* atomic H adsorbed on Al/Sc-terminated Al3Sc(111) precovered with 16.4 Al per nm², 1.16 nm² surface supercell: rev-vdW-DF2 (remark: this method missed its lab check on clean surfaces; the surface itself rearranges) formation energy w.r.t. H2 gas -0.36 eV, weakening of adsorption relative to the clean surface (positive if weaker) 0.08 eV
* SiI adsorbed on Si/Ti-terminated Ti5Si3(0001): optB88-vdW//rev-vdW-DF2 (remark: the same calculation in rev-vdW-DF2 missed its lab check; the program warned about an electronic state) energy of formation from SiH4(g), HI(g) and H2(g) -1.95 eV
* CCHO* on Ru(10-11): optB88-vdW//rev-vdW-DF2 (remark: the same calculation in rev-vdW-DF2 missed its lab check) energy of formation from CH4(g), H2O(g) and H2(g) 1.76 eV
* fluorine incorporated in place of oxygen in an amorphous In-Zn-O network (In-to-Zn ratio of 1 to 2), O site originally coordinated by three Zn (1.92, 1.99, 2.08 Å) and one In (2.10 Å), EF at the CBM, referenced to ½F2 and ½O2: HISS (remark: a learned potential made the glass; not checked against measurements; one site in one model) defect formation energy, q = -1 0.79 eV
* oxygen interstitial (O_i) in low-density amorphous InGaZnO4, density 5.24 g/cc, relative to (1/2)O2 with EF at the CB minimum, site whose relaxed q = 0 state is a peroxy group, bonds in Å: first O to Ga 1.89 and Zn 2.11, second O to Ga 1.93 and Zn 2.18: HISS (remark: a learned potential made the glass; not checked against measurements, and a related check on crystals missed; a single hole may be bound too weakly; one site in one model; a lower form of another sort isn't counted) defect formation energy, q = -1 0.04 eV
* AlCp adsorbed on Al/Ni-terminated NiAl(110): RPBE//rev-vdW-DF2 (remark: the same calculation in rev-vdW-DF2 missed its lab check) formation energy (against AlCp(g)) -1.71 eV, formation energy (reference species: Al(s), CH4(g), H2(g)) 5.51 eV
* NiI* on Ni(111): rev-vdW-DF2 (remark: this method missed its lab check) formation energy (reference species: Ni(s), HI(g), H2(g)) -0.94 eV
* interstitial N2 in an amorphous In–Ga–Zn oxide with atomic ratio In:Ga:Zn = 3:2:1, at the edge of a void, where it stays intact as N2 at net charge 0, neither N attached to a metal, electron chemical potential at the CBM, N2 gas reservoir: DD-PBE0 (remark: a learned potential made the glass; not checked against measurements; without dispersion; one site in one model) defect formation energy, q = 0 1.79 eV
* adsorbed W(CO)3 on Si-terminated tetragonal WSi2(112): RPBE//rev-vdW-DF2 (remark: the same calculation in rev-vdW-DF2 missed its lab check) ΔEf [W(s), CH4(g), H2O(g), H2(g) reference] 4.89 eV
* Al(CH3CH(CH2)CH3)(N(CH3)2) adsorbed on Al-terminated Al3Ti(110): rev-vdW-DF2 (remark: this method missed its lab check) ΔEf [Al(s), CH4(g), NH3(g), H2(g) reference] 2.28 eV
* Mo(PF2)(PF3)2* on Mo(110): optB88-vdW//rev-vdW-DF2 (remark: the same calculation in rev-vdW-DF2 missed its lab check) ΔEf [Mo(s), HF(g), PH3(g), H2(g) reference] -7.44 eV
* Al(CH2CHCH2)(C2H5) adsorbed on the Al/Ir-terminated IrAl(110) surface: optB88-vdW//rev-vdW-DF2 (remark: the same calculation in rev-vdW-DF2 missed its lab check) formation energy (reference species: Al(s), CH4(g), H2(g)) 1.84 eV
* SiCl2OC(CH3)(CHC(CH3)(O)) on NiSi2(111) terminated by silicon: optB88-vdW//rev-vdW-DF2 (remark: the same calculation in rev-vdW-DF2 missed its lab check) formation energy against CH4(g), H2O(g), SiH4(g), HCl(g) and H2(g) 0.82 eV
* CHCHCHC adsorbed on the Co/Si-terminated CoSi(100) surface: RPBE//rev-vdW-DF2 (remark: the same calculation in rev-vdW-DF2 missed its lab check) formation energy relative to CH4(g) and H2(g) 5.91 eV
* adsorbed H atom on γ-TiAl(110) with Al termination: r2SCAN+rVV10//rev-vdW-DF2 (remark: the same calculation in rev-vdW-DF2 missed its lab check; the slab's lower magnetic state isn't used) formation energy w.r.t. H2 gas -0.64 eV
* hydrogen interstitial close to the amorphous Al2O3/amorphous InGaZn4O7 interface, 1.5 Å from interface 2 in a-Al2O3, bonded to 1 O for q = +1 and to 2 In for q = -1, EF at the VBM of a-InGaZn4O7, relative to H2 molecules: DFT-HSE06 (remark: one site in one model; its depth differs with its charge; not checked against measurements) formation energy (q = -1) 3.95 eV